First-principles data

| Crystal | Method | Result |
|---|---|---|
| AlF$_{3}$(11$\bar{2}$0) on a ZnTe(110) substrate | r²SCAN+rVV10 | work of separation 0.454 J/m²; shortest film–substrate distance 2.04 angstrom; dipole potential step across the interface 1.73 eV |
| LaRh$_{2}$(111) on a Cu(111) substrate, fit 2 | r²SCAN+rVV10 | work of separation 2.57 J/m²; shortest film–substrate distance 2.47 angstrom; work function of LaRh$_{2}$ minus that of Cu -1.87 eV |
| Ar(100) on a MgS(100) substrate | r²SCAN+rVV10 | work of separation 0.174 J/m²; shortest film–substrate distance 3.38 angstrom; dipole potential step across the interface -0.447 eV |
| Pt(111) on a FeAl$_{6}$(111) substrate, fit 3 | r²SCAN+rVV10 | work of separation 4.58 J/m²; shortest film–substrate distance 2.38 angstrom; work function of Pt minus that of FeAl$_{6}$ 1.50 eV |
| SrHg(100) on a Cu(100) substrate | r²SCAN+rVV10 | work of separation 2.10 J/m²; shortest film–substrate distance 2.50 angstrom; work function of SrHg minus that of Cu -0.707 eV |
| Ba$_{2}$ZnN$_{2}$(101) on a CaGa$_{2}$As$_{2}$(11$\bar{2}$0) substrate | r²SCAN+rVV10 | work of separation 0.934 J/m²; shortest film–substrate distance 2.22 angstrom; dipole potential step across the interface -1.97 eV |
| ZnSe(100) on an orthorhombic perovskite BaTiO$_{3}$(100) substrate, fit 2 | r²SCAN+rVV10 | work of separation 1.13 J/m²; shortest film–substrate distance 1.92 angstrom; dipole potential step across the interface 0.161 eV |
| SrMg$_{2}$N$_{2}$(0001) on a hexagonal MoTe$_{2}$(0001) substrate | r²SCAN+rVV10 | work of separation 0.586 J/m²; shortest film–substrate distance 3.03 angstrom; dipole potential step across the interface -0.802 eV |